At the r2SCAN+rVV10 level, RaPb<sub>2</sub>As<sub>2</sub> in R-3m shows a centre of gravity of the occupied As 4p states with respect to the top of the valence band of -2.23 eV.
At the r2SCAN+rVV10 level, ZnSnSbP in Cc shows a centre of gravity of the occupied Sb 5s states with respect to the top of the valence band of -9.37 eV, a n(Sb 5p) per atom summed over filled states of 3.8, a centre of gravity of the occupied Sb 5p states with respect to the top of the valence band of -2.65 eV, a n(P 3p) per atom summed over filled states of 4.1 and a centre of gravity of the occupied P 3p states with respect to the top of the valence band of -3.43 eV.